Crystal; Case; Functional; Remark; Result
reaction Ti(CH3)2Cp2* → Ti(cyclo[CCHCHCHCH])(CH3)2(Cp)* + H* on Si/Ti-terminated Ti5Si3(0001); -; optB88-vdW//rev-vdW-DF2; "the same calculation in rev-vdW-DF2 missed its lab check; the program warned about an electronic state; the barrier may be too low, as DFT didn't follow the whole path"; "reaction barrier measured from the adsorbed reactant 0.47 eV; apparent activation barrier, referenced to the gas-phase reactant -1.35 eV"
Si3H8* dissociation into SiH3SiH2SiH2* and H* on the Si-terminated (112) surface of tetragonal WSi2 with 14.5 preadsorbed F atoms per nm²; A = 1.24 nm²; rev-vdW-DF2; "this method missed its lab check on clean surfaces' barriers; the surface itself rearranges; the layer rearranges into a lower form than its reference; the layer has a lower arrangement that the search missed; counts from the reactant's rearranged layer; the top may be too high, as its layer is in a higher form than the reactant's; may include a further rebuilding of the surface"; reaction barrier measured from the adsorbed reactant 1.65 eV
reaction Ni(iPr-amd)2* → Ni(CH3CH(CH3)NC(CH3)NC(CH3)CH3)(iPr-amd)* + H* on Al-terminated Ni2Al3(10-11); iPr-amd: N,N'-diisopropylacetamidinate; rev-vdW-DF2; "this method missed its lab check; the barrier may be far too high, as the path may not begin at the reactant's lowest pose"; "reaction barrier measured from the adsorbed reactant 1.53 eV; apparent activation barrier, referenced to the gas-phase reactant -3.66 eV"
reaction PtCl2(CO)2* → PtCl2(CO)* + CO* on Si-terminated PtSi(011) (axes b < a < c) precovered with 5.7 Cl per nm²; A = 1.58 nm²; rev-vdW-DF2; "this method missed its lab check on clean surfaces' barriers; the saddle has no imaginary mode on a rigid slab; the surface itself rearranges; the layer rearranges into a higher form than its reference, and a lower one may exist"; "reaction barrier measured from the adsorbed reactant 1.19 eV; apparent activation barrier, referenced to the gas-phase reactant 0.77 eV"
dissociation of adsorbed SiICH2CHCH2 into adsorbed SiCH2CHCH2 and I on the Co/Si-terminated CoSi2(110) surface; -; RPBE//rev-vdW-DF2; the surface itself rearranges; reaction barrier measured from the adsorbed reactant 0.83 eV
the reaction CH3OH* → CH3* + OH* on Mo(110) precovered with 1.8 CH2CHCHCH2 per nm²; 1.12 nm² cell; r2SCAN+rVV10//rev-vdW-DF2; "the same calculation in rev-vdW-DF2 missed its lab check on clean surfaces' barriers; the layer has a lower arrangement that the search missed"; "reaction barrier measured from the adsorbed reactant 0.99 eV; ETS − E(separately adsorbed products) 3.17 eV; ETS(covered) − ETS(clean), both relative to the gas phase -0.03 eV"
reaction Al(C2H5)3* → Al(C2H5)2* + C2H5* on Al/Ir-terminated IrAl(110) precovered with 2.9 PF3 per nm²; A = 1.02 nm²; r2SCAN+rVV10//rev-vdW-DF2; "the same calculation in rev-vdW-DF2 missed its lab check on clean surfaces' barriers; a bond is so stretched that an adsorbate may be little more than its pieces; an adsorbed state may be short-lived; it may split as it lands; the barrier may be far too high, as the path may not begin at the reactant's lowest pose; the saddle has no imaginary mode on a rigid slab"; reaction barrier measured from the adsorbed reactant 0.46 eV
elementary step Ni(PF3)4* → Ni(PF3)3* + PF3* on NiSi(111) (Ni/Si termination) precovered with 2.6 H per nm²; A = 1.54 nm²; RPBE//rev-vdW-DF2; the reactant is unbound in this method, so this means little; reaction barrier measured from the adsorbed reactant 1.38 eV